Simulation summary

With r2SCAN+rVV10, we obtain for dilead trioxide (space group Cmcm) a vibrational free energy F_vib at T = 50 K of 46 meV atom⁻¹, a vibrational free energy F_vib at T = 100 K of 42 meV atom⁻¹, a vibrational free energy F_vib at T = 200 K of 25 meV atom⁻¹, a vibrational free energy F_vib at T = 298 K of -1 meV atom⁻¹, a vibrational free energy F_vib at T = 600 K of -120 meV atom⁻¹ and a vibrational free energy F_vib at T = 1000 K of -335 meV atom⁻¹. With r2SCAN and r2SCAN+rVV10, we obtain for Mg3GeTe4 (space group I-42m) an ω_LO,max of 280 cm^-1.